Q: What does r²SCAN give for NSiWZr (R3m)?
A: The V/N is 14 A^3/atom.

Task: estimate the DFT-LDA result for C₂SiTa (P3m1) (-1.5% uniaxial deformation along [112̄0]).
Answer: ⟨ε⊥⟩ 0.345 %

Task: estimate the MACE-MPA-0 (machine-learned potential) result for TaNb3P4 (Imm2).
Answer: softest optical mode frequency at q = 0 (negative if unstable) 98.53 cm^-1

Task: estimate the HSE06@PBE result for a sheet of Sb2OTe2.
Answer: calculated band gap 1.5 eV

Q: What does GGA-PBEsol give for a two-dimensional crystal of CdMoO₆Te?
A: The ionization potential (IP) is 8.0 eV.

Q: What does GGA-PBE give for GaNbO₄ (Cmmm) ((001)-plane biaxial strain: +1%)?
A: The longest O bond length in the first coordination shell is 2.129 Å and the lattice strain Δd/d0 of the (001) planes is -0.483 %.

Q: What does PBE+U give for GdRhB2 (Pnma)?
A: The V/N is 13 A^3/atom.

Q: What does PET-OMat-S+D3(BJ) (machine-learned potential) give for F₅Ta (I4/m)?
A: The G_VRH is 18.31 GPa, the Young's modulus (Voigt–Reuss–Hill average) is 43.84 GPa, the elastic constant C11 is 18.40 GPa, the elastic constant C12 is 7.35 GPa, the elastic constant C13 is 3.77 GPa and the elastic constant C33 is 255.4 GPa.